Simulation summary

| formula | method | remark | result |
|---|---|---|---|
| monoclinic Bi2O3 (010)/monoclinic Nb2O5 (100) interface, fit 2 | r²SCAN+rVV10 with HSE06 band edges | - | valence-band edge of Bi2O3 above that of Nb2O5 0.959 eV; conduction-band edge of Bi2O3 above that of Nb2O5 -0.0880 eV |
| cubic GaSb (110)/rhombohedral LaAlO3 (11-20) interface | r²SCAN+rVV10 with HSE06 band edges | - | valence-band edge of GaSb above that of LaAlO3 3.86 eV; conduction-band edge of GaSb above that of LaAlO3 -0.767 eV |
| cubic MgAl2O4 (110)/cubic ThO2 (110) interface | r²SCAN+rVV10 with HSE06 band edges | - | valence-band edge of MgAl2O4 above that of ThO2 -1.07 eV; conduction-band edge of MgAl2O4 above that of ThO2 0.173 eV |
| cubic NaCl (100)/cubic CoAl2O4 (100) interface | r²SCAN+rVV10 with HSE06 band edges | - | valence-band edge of NaCl above that of CoAl2O4 -1.77 eV; conduction-band edge of NaCl above that of CoAl2O4 -0.172 eV |
| Fm-3m BaF2(111) on R-3m CdCl2(0001) | r²SCAN+rVV10 with HSE06 band edges | - | valence-band edge of BaF2 above that of CdCl2 0.171 eV; conduction-band edge of BaF2 above that of CdCl2 4.14 eV |
| cubic CaTe (100)/hexagonal LaBr3 (11-20) interface | r²SCAN+rVV10 with HSE06 band edges | - | valence-band edge of CaTe above that of LaBr3 2.43 eV; conduction-band edge of CaTe above that of LaBr3 0.0555 eV |
| hexagonal BeO (10-10)/tetragonal Sm2O2Te (103) interface | r²SCAN+rVV10 with HSE06 band edges | 4f levels left out | valence-band edge of BeO above that of Sm2O2Te -3.66 eV; conduction-band edge of BeO above that of Sm2O2Te 3.91 eV |
| F-43m ZnS(110) on P21/m PbTi3O7(100) | r²SCAN+rVV10 with HSE06 band edges | - | valence-band edge of ZnS above that of PbTi3O7 0.121 eV; conduction-band edge of ZnS above that of PbTi3O7 0.239 eV |
| cubic BaF2 (111)/hexagonal Si3N4 (0001) interface, fit 2 | r²SCAN+rVV10 with HSE06 band edges | - | valence-band edge of BaF2 above that of Si3N4 -4.49 eV; conduction-band edge of BaF2 above that of Si3N4 -1.45 eV |
| cubic SrF2 (111)/orthorhombic Cu2ZnSiS4 (010) interface | r²SCAN+rVV10 with HSE06 band edges | - | valence-band edge of SrF2 above that of Cu2ZnSiS4 -3.84 eV; conduction-band edge of SrF2 above that of Cu2ZnSiS4 2.53 eV |
| P42/mnm SnO2(101) on P212121 BaGeO3(001) | r²SCAN+rVV10 with HSE06 band edges | - | valence-band edge of SnO2 above that of BaGeO3 0.646 eV; conduction-band edge of SnO2 above that of BaGeO3 -2.01 eV |
| cubic NaF (100)/tetragonal K2PdCl4 (001) interface | r²SCAN+rVV10 with HSE06 band edges | - | valence-band edge of NaF above that of K2PdCl4 -2.30 eV; conduction-band edge of NaF above that of K2PdCl4 3.49 eV |
| tetragonal PrOBr (001)/cubic Si (100) interface | r²SCAN+rVV10 with HSE06 band edges | 4f levels left out | valence-band edge of PrOBr above that of Si -3.00 eV; conduction-band edge of PrOBr above that of Si 1.27 eV |
| cubic NaI (100)/orthorhombic BaTiO3 (100) interface | r²SCAN+rVV10 with HSE06 band edges | - | valence-band edge of NaI above that of BaTiO3 1.65 eV; conduction-band edge of NaI above that of BaTiO3 2.60 eV |
| cubic MgO (100)/cubic GeTe (100) interface, fit 2 | r²SCAN+rVV10 with HSE06 band edges | - | valence-band edge of MgO above that of GeTe -2.17 eV; conduction-band edge of MgO above that of GeTe 4.24 eV |
| cubic LiCl (100)/4H SiC (11-20) interface | r²SCAN+rVV10 with HSE06 band edges | - | valence-band edge of LiCl above that of SiC -3.32 eV; conduction-band edge of LiCl above that of SiC 1.43 eV |